{"compound": "amorphous SiO2 with 4.1 OH per nm²", "system": "RuO4 adsorbed on a full inhibitor layer of 1,3-dimethylimidazol-2-ylidene (bound by IMe + H* → C5H9N2*; 0.7 per nm²), 1.45 nm² cell, gas at 10 Pa", "method": "transition-state theory on rev-vdW-DF2//r2SCAN+rVV10", "remark": "not checked against measurements; one patch of a glass that a learned potential made; the slab has a lower form; with estimated vibrations", "log10 of the equilibrium fractional coverage of the molecular (non-dissociated) precursor state at 250 °C, ignoring its reactions": -7.2}